O1 S6 Sn2 Sr2 Zn1 in P-42_1m, geometry: r2SCAN by G0W0 from r²SCAN -> theoretical least direct gap 3.79 eV [experimental value: band gap = 3.52 eV (tetragonal)]